Computed values

We ran r2SCAN on a Ga atom (bonded to 4 O; 2.38 Å from the defect) at an O vacancy holding two H (charge +2; as one H on metal and a hydroxyl; the missing O was bonded to 2 Ga and 1 Zn; nearest metals Ga at 1.7 Å, Zn at 2.1 Å, Ga at 2.9 Å, Ga at 3.1 Å and Zn at 3.3 Å) in amorphous phase of In-Ga-Zn-O with 1:2:1 cation stoichiometry (remark: not checked against measurements; a learned potential made the glass; includes a lasting rearrangement of the glass; without the cell's charged background, about 0.2 eV higher per unit of positive charge; with the core hole its sign may differ) and found that its Ga 1s BE shift (initial state only) vs. mean Ga BE of the defect-free film is -0.01 eV and its initial-state contribution to the Ga 1s binding energy shift, referenced to the same atom with no defect present is 0.16 eV.

When an O atom (bonded to 2 In and 2 Zn; 3.16 Å from the defect) at interstitial H (charge -1; as H on metal; nearest metals Zn at 1.7 Å, Zn at 1.7 Å, Zn at 2.9 Å, Zn at 3.1 Å and Zn at 3.2 Å) in amorphous In-Zn-O with In:Zn = 1:5 is calculated with r2SCAN (remark: not checked against measurements; a learned potential made the glass; usually not the lowest form at this charge; without the cell's charged background, about 0.2 eV higher per unit of positive charge; with the core hole its sign may differ), the O 1s BE shift (initial state only) vs. mean O BE of the defect-free film is -0.05 eV and the initial-state contribution to the O 1s binding energy shift, referenced to the same atom with no defect present is 0.16 eV.

When a Bi substitutional on Al in Al4Sb3As (space group P-43m, #215) (atomically ordered alloy) is calculated with r2SCAN+rVV10, the unpaired-electron count n_unp at a net charge of +2 is 0.0, the unpaired-electron count n_unp at a net charge of +1 is 1, the unpaired-electron count n_unp at a net charge of 0 is 0.0 and the Bi local moment for q = +1 (PAW sphere) is -0.01 Bohr magnetons.

We ran r2SCAN on the Si–Ca complex (Si_{Y}–Ca_{Y}) in bixbyite Y2O3 (charge 0, C1 symmetry, local vibrational mode: the 2nd highest of 4, mainly a stretch of O-Si) and found that its proportion of the vibrational mode's kinetic energy carried by an O neighbour 1.69 Å away from the Si of the defect (greatest share of 3 such neighbours) is 0.44, its fraction of the mode's kinetic energy localized on the defect's Si atom is 0.35, its fractional contribution to the mode's kinetic energy from the 2nd largest contributor of 3 oxygen atoms 1.69 Å from the defect's silicon is 0.09, its KE(O)/KE(mode) for O at 1.69 Å from defect Si (3rd highest ratio of 3 such atoms) is 0.05 and its angle between ⟨110⟩ and the displacement of the defect Si atom is 15 °.